First-principles data

At the Boltzmann equation in the hybrid HSE06 level, Zn3H2Cl4 in Fdd2 (temperature: 300) shows an average fractional linewidth Γ/ω at T = 300 K from the HSE06 phonon BTE of 9.44 %.